Computed values

We ran transition-state theory on rev-vdW-DF2//r2SCAN+rVV10 on H2 adsorbed on a full inhibitor layer of benzotriazole (bound by benzotriazole + OH* → C6H4N3* + H2O; 2.1 per nm²) on amorphous SiO2 with 4.1 OH per nm² (1.45 nm² cell, gas at 10 Pa) (remark: r2SCAN+rVV10 missed its lab check on layers' densities and losses; one patch of a glass that a learned potential made; the slab has a lower form) and found that its log10 of the equilibrium fractional coverage by the intact molecule, ignoring reactions (250 °C) is -7.0.
When the reaction Al(C2H5)2(acac)* → Al(C2H5)(acac)* + C2H5* on Al-terminated RuAl(100) (acac: acetylacetonate) is calculated with RPBE//rev-vdW-DF2 (remark: this method puts whole depositions too far uphill), the reaction energy (each species adsorbed separately) is -0.23 eV.